r²SCAN+rVV10 predicts that (Gd, Nb)-codoped t-HfO2 (P42/nmc) with dopants on 6.25% and 6.25% of cation sites, respectively (stress-free, one quasi-random Hf28Gd2Nb2O64 cell) (remark: this method missed its lab check; the tetragonal cell is distorted, and is tetragonal only on average) has an energy above the polar orthorhombic phase (Pca2_1) of 47.6 meV per formula unit.

scalar-relativistic r²SCAN gives the isolated neutral Y–Rh diatomic system (lowest electronic state found, classical scattering by the repulsive part of the potential, by centre-of-mass energy) (remark: not checked against measurements) an elastic momentum-transfer cross section Qm at 100 eV of 4.45 Å², an elastic momentum-transfer cross section Qm at 300 eV of 2.99 Å², an elastic momentum-transfer cross section Qm at 1000 eV of 1.74 Å² and an elastic momentum-transfer cross section Qm at 3000 eV of 0.915 Å².

r2SCAN meta-GGA gives an O atom (bonded to 2 In and 1 Ga; 3.45 Å from the defect) at an O vacancy (charge +2; the missing O was bonded to 3 In; nearest metals In at 2.2 Å, In at 2.3 Å, In at 2.6 Å, Ga at 3.3 Å and Zn at 3.7 Å) in low-density a-InGaZnO4 (ρ = 4.75 g/cm³) (remark: such values missed their lab check; a learned potential made the glass; includes a lasting rearrangement of the glass) a C_Q(¹⁷O) of 4.01 MHz and a quadrupolar asymmetry of 0.62.

r2SCAN meta-GGA gives Ru at the Σ3 (111)[1-10] symmetric tilt grain boundary in bcc Mo (substituting on the most compressed Mo site, one solute atom per 0.69 nm²) (remark: this method missed its lab check) an energy change on moving the solute from a substitutional site in bulk Mo to the segregation site of -1.18 eV.

ωB97X-D3(BJ) gives gaseous SnCl3 a μ_tot of 2.12 D.

r²SCAN+rVV10 predicts that the reaction HfCp(NMe2)3 → C11H22HfN3* + H* (by C-H scission; HfCp(NMe2)3 = (cyclopentadienyl)tris(dimethylamido)hafnium) at a full inhibitor layer of butanal (bound by butanal → C4H7O* + ½ H2; 3.8 per nm²) on bare Ru(0001) (1.57 nm² cell) (remark: not checked against measurements; a product has no bond to the surface, and might desorb) has a ΔE, separated reactants → adsorbed products of -0.19 eV.

r²SCAN-D4//ωB97X-D3(BJ) predicts that the gas-phase dissociative electron attachment e⁻ + As(OMe) → As⁻ + OCH3 (remark: not checked against measurements) has a thermodynamic threshold (T = 0 K) of 1.80 eV.

RPBE//r²SCAN+rVV10 predicts that the reaction H2 → H* + H* (dissociative adsorption) on bare α-Al2O3(0001) (1.37 nm² cell) (remark: not checked against measurements) has an adsorption energy before reaction (negative if bound) of -0.04 eV and an energy change on going from the separated reactants to the product of -0.31 eV.

DD-RSH-CAM predicts that Li substituting for C (Li_{C}) in zinc blende carborundum (remark: a charge may not be stable) has a (0/-) level relative to the valence band maximum of 2.42 eV and a (0/-) level's depth below the conduction band minimum of 0.02 eV.

r²SCAN molecular dynamics predicts that one impact of a neutral 6.8 eV Xe atom on bare Pt(111) (incident at 30° from the normal, on a line that passes 0.53 Å from Pt at the top and 0.58 Å from Pt 2.3 Å below the top, slab at 0 K, depths below the host's highest atom, negative above it) (remark: one trajectory, not a mean) has a total kinetic energy of the slab atoms after 130.2 fs of 3.25 eV, a total kinetic energy of the slab atoms after 172.2 fs of 2.52 eV, a total kinetic energy of the slab atoms after 208.2 fs of 1.75 eV, a total kinetic energy of the slab atoms after 244.2 fs of 1.56 eV, a total kinetic energy of the slab atoms after 280.2 fs of 1.64 eV and a total kinetic energy of the slab atoms after 322.2 fs of 1.94 eV.

LC-ωPBE-D3(BJ)/SMD//B3LYP-D4 with no outer waters and a literature proton hydration energy gives the aqueous half-reaction [Ce(HO2)2(H2O)5]²⁺ + e⁻ ⇌ [Ce(HO2)2(H2O)5]⁺ (ligand, in any protonation state: peroxide) (remark: the same calculation in ωB97M-V/SMD missed its lab check; the method's mean absolute error on like measurements is 0.44 V) a standard potential E° vs. SHE of 1.39 V.

r²SCAN+rVV10 gives a shorted MIM capacitor with a wurtzite Al0.67Sc0.33N(0001) dielectric and Pt(111) electrodes (8 cation planes thick, ordered alloy with zigzag chains of the rarer cation, at +2% biaxial strain, fcc Pt strained to fit the film, abrupt single-domain model) (remark: not checked against measurements) a zero-field surface-normal polarization of the local structure at mid-thickness (layered hexagonal P6₃/mmc phase taken as P = 0) of 91.9 μC/cm2, an electric displacement at the centre of the film of 92.2 μC/cm2, an εzz at the film center (relative to bulk at the same in-plane lattice) of 0.0 % and a mean out-of-plane polar shift between the cation and anion sublattices in the bulk of 0.43 angstrom.